Calculated properties

PtHg₅ intermetallic (#189) by MACE-MPA-0 (machine-learned potential) (remark: doubtful: it relaxed to a cell whose proportions differ from the given one's by over 8%) => V/N 22.6 Å3/atom
CsLaTe₂ (cesium lanthanum telluride) (#194) by MACE-MPA-0 (machine-learned potential) => V/N 44.4 Å3/atom
Ba₂NiAg₃Si₂ (barium nickel silver silicide) (#156), at a pressure of 4 GPa by PET-OMat-S (machine-learned potential) => V/N 22.7 Å3/atom
BaAuP (barium gold phosphide) (#187), under uniaxial strain of +1.5% in the [0001] direction by GGA-PBEsol => V/N 25.1 Å3/atom